{"compound": "(110) LiGaS2 surface", "space_group": "I-42d", "system": "10.0 Å thick film", "method": "MS2", "remark": "doubtful: it includes the strain energy of another functional's geometry", "specific surface energy [J m⁻²]": 0.57}
{"compound": "PtCu4", "space_group": "Immm", "system": "(001) surface, 6.5 Å film", "method": "PBEsol", "specific surface energy [J m⁻²]": 2.06}